DFT results

- beta-Ga2O3, complex of lithium on the gallium site and aluminum on the gallium site, charge -1, spin 1/2, on the Ga site with 4 O at a mean 1.84 Å and the Ga site with 6 O at a mean 2.00 Å, about C1 symmetry, nucleus: Al with 6 O at 1.78 to 2.05 Å, part of the defect, 4.31 Å from the atom with the most spin: HSE (remark: the isotropic part lacks core polarization) isotropic hyperfine parameter a for ²⁷Al -0.61 MHz, ²⁷Al dipolar hyperfine coupling b (A_∥ = a_iso + 2b) 0.25 MHz
- wurtzite AlN in P63mc, Hf on Al's site next to a vacancy of N, charge 0, spin 1, about Cs symmetry, nucleus: Al with 3 N at 1.90 to 1.92 Å, 2.92 Å from the atom with the most spin, mean of 2 alike: DD-PBE0 on HSE06 geometries (remark: the isotropic part lacks core polarization) isotropic hyperfine parameter a for ²⁷Al 99.7 MHz, ²⁷Al dipolar hyperfine coupling b (A_∥ = a_iso + 2b) 8.59 MHz
- sapphire (Al2O3), complex of a vacant oxygen site and yttrium on the aluminum site, charge -1, spin 1/2, about C1 symmetry, nucleus: Al with 5 O at 1.88 to 2.07 Å, 2.87 Å from the atom with the most spin: HSE (remark: the isotropic part lacks core polarization) isotropic hyperfine parameter a for ²⁷Al 418 MHz, ²⁷Al dipolar hyperfine coupling b (A_∥ = a_iso + 2b) 15.0 MHz
- Si2N2O in Cmc21, Al on Si's site next to F on O's site, charge -1, spin 1/2, about C1 symmetry, nucleus: Al with 3 N at 1.83 to 1.87 Å and 1 F at 1.84 Å, part of the defect, 2.86 Å from the atom with the most spin: HSE (remark: this charge is never the stable one; the isotropic part lacks core polarization) isotropic hyperfine parameter a for ²⁷Al 58.3 MHz, ²⁷Al dipolar hyperfine coupling b (A_∥ = a_iso + 2b) 8.02 MHz
- wurtzite GaN in P63mc, Al on Ga's site next to Cd on Ga's site, charge 0, spin 1/2, about Cs symmetry, nucleus: Al with 4 N at 1.85 to 1.91 Å, part of the defect, 3.38 Å from the atom with the most spin: PBEsol on HSE06 geometries (remark: the isotropic part lacks core polarization) isotropic hyperfine parameter a for ²⁷Al -1.80 MHz, ²⁷Al dipolar hyperfine coupling b (A_∥ = a_iso + 2b) -0.28 MHz
- zircon-type ZrSiO4, complex of hydrogen in an interstitial position and aluminum on the silicon site, charge +1, spin 1/2, about C1 symmetry, nucleus: Al with 4 O at 1.68 to 1.81 Å, part of the defect, 1.81 Å from the atom with the most spin: HSE (remark: the isotropic part lacks core polarization) isotropic hyperfine parameter a for ²⁷Al -21.1 MHz, ²⁷Al dipolar hyperfine coupling b (A_∥ = a_iso + 2b) 1.48 MHz
- HfO2 in Pca21, complex of tantalum on the hafnium site and aluminum on the hafnium site, charge -1, spin 1/2, about C1 symmetry, nucleus: Al with 6 O at 1.89 to 2.10 Å, part of the defect, 3.73 Å from the atom with the most spin: HSE (remark: the electron may be partly the host's own; the isotropic part lacks core polarization) isotropic hyperfine parameter a for ²⁷Al 0.14 MHz, ²⁷Al dipolar hyperfine coupling b (A_∥ = a_iso + 2b) 0.38 MHz
- hexagonal BN, complex of a nitrogen-on-boron antisite defect and aluminum on the boron site, at the measured lattice, charge -1, spin 1/2, about C1 symmetry, nucleus: Al with 3 N at 1.80 Å, part of the defect, 2.41 Å from the atom with the most spin: DD-PBE0 on HSE06 geometries (remark: this charge is never the stable one; a lower, rearranged state exists; the isotropic part lacks core polarization) isotropic hyperfine parameter a for ²⁷Al 407 MHz, ²⁷Al dipolar hyperfine coupling b (A_∥ = a_iso + 2b) 29.3 MHz
- diamond cubic Si in Fd-3m, Al on Si's site next to Se on Si's site, charge 0, spin 1/2, about C3v symmetry, nucleus: Al with 3 Si at 2.41 Å and 1 Se at 2.55 Å, part of the defect, 4.04 Å from the atom with the most spin: PBEsol on HSE06 geometries (remark: probably depends on the cell's size; the isotropic part lacks core polarization) isotropic hyperfine parameter a for ²⁷Al 3.53 MHz, ²⁷Al dipolar hyperfine coupling b (A_∥ = a_iso + 2b) 2.09 MHz
- diamond (C), complex of boron on a lattice site and aluminum on a lattice site, charge -1, spin 1/2, about C3v symmetry, nucleus: Al with 3 C at 1.78 Å and 1 B at 1.86 Å, part of the defect, 1.86 Å from the atom with the most spin: DD-PBE0 on HSE06 geometries (remark: the isotropic part lacks core polarization) isotropic hyperfine parameter a for ²⁷Al 173 MHz, ²⁷Al dipolar hyperfine coupling b (A_∥ = a_iso + 2b) 49.6 MHz